Calculations on TaTi2C3 [P-3m1] with DFT-HSE06 (remark: doubtful: it includes the strain energy of another functional's geometry) yield an enthalpy of formation of -0.97 eV atom⁻¹. Calculations on La₂Lu₂Co₂Sn₅ [Cm] with PET-OMat-S (machine-learned potential) yield an enthalpy of formation of -0.56 eV atom⁻¹. Calculations on YTiPd₆ [Pmm2] with WC (remark: doubtful: it includes the strain energy of another functional's geometry) yield an enthalpy of formation of -0.70 eV atom⁻¹. Calculations on Ag₉Cu [Pmmm] with DFT-HSE06 (remark: doubtful: it includes the strain energy of another functional's geometry) yield an enthalpy of formation of 0.03 eV atom⁻¹. With MACE-MPA-0 (machine-learned potential), we obtain for Ag₂Cu₃Al₂ [C2/m] an enthalpy of formation of -0.11 eV atom⁻¹. With DFT-HSE06, we obtain for Mg₅Pt₃ [I4/mcm] (remark: doubtful: it includes the strain energy of another functional's geometry) an enthalpy of formation of -0.78 eV atom⁻¹. Calculations on RuRhPt2Al4 [P4mm] with r²SCAN+SOC (remark: doubtful: it includes the strain energy of another functional's geometry) yield an enthalpy of formation of -0.99 eV atom⁻¹. With DFT-r2SCAN, we obtain for Mg₅Rh₄In [P4/mmm] an enthalpy of formation of -0.43 eV atom⁻¹.